- tetragonal VNi₃(001) on top of orthorhombic Gd₃GaO₆(110): r2SCAN+rVV10 with HSE06 band edges (remark: this method failed a lab check: a barrier's change between two metals on one substrate; 4f levels left out) Schottky barrier Φn 2.09 eV, Schottky barrier Φp 3.24 eV
- Zn₀.₂₅Mg₀.₇₅S/ZnS₀.₁₈₇₅Se₀.₈₁₂₅ interface, (001) orientation, at the in-plane lattice constant of Zn₀.₂₅Mg₀.₇₅S: HSE06 + spin-orbit coupling conduction band offset (second layer relative to the first layer) -0.336 eV, valence band offset (first layer relative to the second layer) -1.331 eV, computed band gap of the first layer 4.131 eV, computed band gap of the second layer 2.464 eV
- BeTe(001)/HfNi₂Ga interface: DFT-r2SCAN specific interface energy γi 0.61 J/m²
- GaN(0001̄)/NbN interface: r2SCAN with HSE06 band edges (remark: this method failed its lab check) Schottky barrier Φn 1.95 eV, Schottky barrier Φp 1.20 eV
- Im-3m Ta(110) on I-42d CuGaS2(101): r2SCAN+rVV10 with HSE06 band edges (remark: this method failed a lab check: a barrier's change between two metals on one substrate) Schottky barrier Φn 1.14 eV, Schottky barrier Φp 1.05 eV
- Ni₃Pb electrode on a-SiO₂: DFT-r2SCAN (remark: a learned potential made the glass) Φm,eff 4.121 eV, vacuum work function of the separated metal slab 4.066 eV, unrelaxed W_sep 0.062 J/m²
- stannite Ag₂ZnSnS₄(103)/tetragonal BaAl₂Te₄(100) interface: r2SCAN+rVV10 work of separation W_sep 0.48 J/m², shortest nearest-neighbor distance across the interface 2.84 angstrom, interface dipole potential step ΔV 0.86 eV
- cubic GaSb(110) covered by cubic Y₃Al₅O₁₂(110): r2SCAN+rVV10 with HSE06 band edges valence band offset (film relative to the substrate) -3.62 eV, conduction band offset (film relative to the substrate) 2.01 eV